Simulation summary

[r²SCAN] Mo (space group Im-3m), Mn-O pair (Mn on Mo's site and interstitial O), supercell: 108 sites, separation: 1.88 Å, shared host neighbors: none, Mo neighbors of O: 5 (remark: not checked against measurements; the functionals find different magnetic states; this functional magnetizes the host in some of these cells, perhaps spuriously): binding energy Eb (positive values indicate an attractive interaction) = 0.867 eV
[RPBE on rescaled r2SCAN geometries] NiSi (space group Pnma), As-H pair (As on Si's site and interstitial H), MnP-type structure, 96-site supercell, separation 2.20 Å, 3 shared host neighbours, H with 3 Ni and 1 Si neighbours (remark: not checked against measurements): binding energy Eb (positive values indicate an attractive interaction) = -0.213 eV
[PBEsol on rescaled r2SCAN geometries] Ru (space group P63/mmc), Mn-Mn pair (Mn on Ru's site), 96-site supercell, 3.78 Å apart on lattice sites 3.79 Å apart, 4 shared host neighbours, parallel moments (remark: the same calculation in r2SCAN missed its lab check on indium's pairs in Cu and Ag; the functionals find different magnetic states): binding energy Eb (positive values indicate an attractive interaction) = 0.002 eV
[r²SCAN] Co (space group Fm-3m), C-H pair (interstitial C and interstitial H), 108-site supercell, 2.54 Å apart, sharing 2 host neighbours, C beside 6 Co, H beside 6 Co (remark: not checked against measurements; r2SCAN overstates cobalt's moment): binding energy Eb (positive values indicate an attractive interaction) = 0.032 eV
[PBEsol on rescaled r2SCAN geometries] Al (space group Fm-3m), Mn-Ti pair (Mn on Al's site and Ti on Al's site), spin-up/spin-down pair at r = 4.91 Å, sites 4.88 Å apart in the undistorted lattice, 2 matrix atoms neighbouring both, periodic cell of 108 sites (remark: the same calculation in r2SCAN missed its lab check on indium's pairs in Cu and Ag; may not be converged with the k-mesh): binding energy Eb (positive values indicate an attractive interaction) = 0.064 eV
[r²SCAN] Cu (space group Fm-3m), Ni-N pair (Ni on Cu's site and interstitial N), supercell of 108 sites, pair distance 4.04 Å, 1 shared host neighbour, N with 6 neighbouring Cu (remark: not checked against measurements): binding energy Eb (positive values indicate an attractive interaction) = -0.007 eV
[r²SCAN] AlRu (space group Pm-3m), Cu-N pair (Cu on Ru's site and interstitial N), CsCl structure type, 108-site supercell model, r = 4.69 Å, 1 common host neighbor, N next to 2 Al and 4 Ru (remark: not checked against measurements): binding energy Eb (positive values indicate an attractive interaction) = -0.070 eV
[r2SCAN+rVV10] one Zn atom on free-standing monolayer GaSe with one Se vacancy in the upper face (remark: this method missed its lab check; may not be converged; a lower state that displaces an atom of the sheet isn't counted): binding energy at the most stable site, relative to the free atom (positive = bound) = 0.96 eV, most favourable site energy per Zn atom relative to bulk Zn = 0.72 eV, energy relative to an adatom on the pristine sheet at its deepest site = -0.83 eV